Simulation summary

C (space group Fd-3m), Zn on C's site, charge +1, 3 unpaired electrons, no free-carrier scattering, 1e20 defects/cm³ | HSE06 (partly with r2SCAN force constants) + T-matrix and Boltzmann transport (remark: the same calculation in r2SCAN missed its lab check on dopants that give free carriers; leaves out scattering by the defect's spin or reorientation; from a small supercell, whose images affect the defect strongly) | lattice thermal conductivity at 300 K (free paths limited by boundaries to 20 nm) 65.0 W/(m K) | lattice thermal conductivity at 300 K (free paths limited by boundaries to 100 nm) 181 W/(m K) | lattice thermal conductivity at 300 K (free paths limited by boundaries to 1000 nm) 357 W/(m K)
gallium nitride, K-on-Ga substitution (KGa), -2 charge state, 1 × 10²⁰ defects per cm³, excluding scattering by free carriers, isotropic average | r2SCAN + T-matrix and Boltzmann transport (remark: this method missed its lab check on dopants that give free carriers) | lattice thermal conductivity at 300 K (with only the defect's mass change) 190 W/(m K)